| Crystal | Symmetry | Case | Functional | Result |
|---|---|---|---|---|
| Mn4O5 | P21/m | - | r²SCAN | energy above the convex hull of competing phases 38 meV atom⁻¹; electronic density of states at the Fermi level N(EF) 0.03 per eV per atom |
| BeClF | I-4 | - | r2SCAN0 | mean atomic volume 17.6 Å^3/atom |
| α-calcium digermanide | - | - | r²SCAN | theoretical band gap Eg 0.00 eV |
| CoHfF6 | P-1 | double counting: following, kelvin: 600 | PBEsol+DMFT at 600 K, paramagnetic | DMFT band gap in the paramagnetic phase 5.5 eV; largest dynamically screened local magnetic moment along a single axis in the paramagnetic phase (DMFT) 2.9 Bohr magnetons; largest unscreened (instantaneous) local moment along one axis within DMFT 2.94 Bohr magnetons |